First-principles data

Q: What does AM05 give for a (10-10) thin film of gallium(III) phosphide (GaP) (about 10 Å thick)?
A: The electron affinity is 3.7 eV.

Task: estimate the PBEsol result for the (010) surface of Hf2Zr3C2N3 in Immm, #71 (6.8 Å film).
Answer: surface energy σ 1.7 J m⁻²

Task: estimate the HSE06 result for a 2D sheet of chromium sulfur bromide (CrSBr).
Answer: electron affinity 4.9 eV

Task: estimate the PBE+D3(BJ) result for a sheet of W3MoS6Se2 in Cm (1 layer).
Answer: enthalpy of formation -0.8 eV/atom

Task: estimate the PBE result for the (11-20) surface of Ga2NAs in P3m1, #156 (7.1 Å film) (remark: doubtful: it includes the strain energy of another functional's geometry).
Answer: surface energy σ 0.1 J m⁻²

Q: What does PBEsol give for the (11-20) surface of PtSeTe in P3m1 (3.9 Å film)?
A: The VBM depth below vacuum is 4.4 eV.

Q: What does r²SCAN give for a neutral native O interstitial in potassium zirconate (K2ZrO3) in Pnma, #62 (24-atom cell, from the pure elements)?
A: The formation energy is 0.1 eV.

Q: What does rev-vdW-DF2 give for the (11-20) surface of Re3N in P-6m2, #187 (4.2 Å film) (remark: doubtful: it includes the strain energy of another functional's geometry)?
A: The surface energy σ is 4.1 J m⁻².

Q: What does PBEsol give for the (111) surface of γ′-trinickel aluminide (8.1 Å film)?
A: The average nearest-neighbour interatomic distance is 2.453 Å, the distance between the top and bottom atomic planes of the slab is 6.229 Å and the shortest interatomic contact is 2.444 Å.

Q: What does r²SCAN give for the (100) surface of beta-gallium(III) oxide (18.2 Å film) (remark: doubtful: it includes the strain energy of another functional's geometry)?
A: The surface energy σ is 0.7 J m⁻².

Q: What does PBE give for a neutral Mo vacancy in HfMoN2 in P-6m2 (36-atom cell)?
A: The mean outward NN displacement Δr around the defect is 0.150 Å and the maximum host-atom displacement Δr_max is 0.284 Å.

Task: estimate the LDA result for a neutral O vacancy (next to 4 Mg and 2 Zn) in Mg3ZnO4 in Pm-3m (32-atom cell, from the pure elements) (remark: doubtful: it includes the strain energy of another functional's geometry).
Answer: formation energy 6.5 eV

Task: estimate the PBE result for a 2D sheet of ordered GeTe0.75Se0.25.
Answer: ΔE_mix vs. isostructural 2D GeSe and 2D GeTe 6.182 meV/atom

Q: What does PBEsol give for the (10-10) surface of ZrV2N3 in P-3m1 (10.4 Å film)?
A: The work function φ is 4.3 eV.

Task: estimate the r²SCAN result for F incorporated on the O sublattice in cesium superoxide (CsO2) in I4/mmm, #139 (under -2% of biaxial strain in the (001) plane, 1 in 16).
Answer: energy of substitution -1.1 eV

Q: What does PBE give for Ge incorporated on the Si sublattice in Co3NiSi8 in Pm-3m, #221 (1 in 16)?
A: The near-Fermi-level density of states (DOS, window half-width ≈ 0.4 eV) is 0.275 states/eV per atom.

Q: What does r²SCAN+SOC give for TaSi3C2Ge2 in Pm, #6?
A: The near-Fermi-level density of states (DOS, window half-width ≈ 0.4 eV) is 0.180 states/eV per atom.

Task: estimate the rigid-ion Morse (force field) result for the (100) surface of ordered Ge0.5Si0.5O2 in P-42_1m, #113 (4.4 Å film).
Answer: surface energy σ 1.2 J m⁻²

Task: estimate the PBEsol result for the (001) surface of CrB-type nickel monoboride (6.0 Å film).
Answer: work function φ 5.2 eV

Q: What does PBEsol give for the (110) surface of Ta2MoCo in Fm-3m (8.9 Å film)?
A: The near-Fermi-level density of states (DOS, window half-width ≈ 0.2 eV) is 0.865 states/eV per atom, the spin polarization ratio near the Fermi energy is 7.57 % and the max. atomic spin moment ms is 0.890 Bohr magnetons.

Q: What does r²SCAN give for ZnIn2Te4 in I-42m?
A: The enthalpy of formation is -0.5 eV/atom.

Task: estimate the PBE result for the (10-10) surface of PdNi in R-3m, #166 (4.7 Å film).
Answer: near-Fermi-level density of states (DOS, window half-width ≈ 0.2 eV) 1.696 states/eV per atom, spin polarization ratio near the Fermi energy -75.53 % and max. atomic spin moment ms 0.910 Bohr magnetons

Task: estimate the PBE+D3(BJ) result for a sheet of monoclinic InSe in C2/m (2 layers).
Answer: average nearest-neighbour interatomic distance 2.684 Å, thickness between the outermost atoms 7.911 Å and average spacing between adjacent layers 4.610 Å

Q: What does revPBE give for the (010) surface of YCoC2 in Amm2, #38 (6.8 Å film) (remark: doubtful: it includes the strain energy of another functional's geometry)?
A: The surface energy σ is 2.2 J m⁻².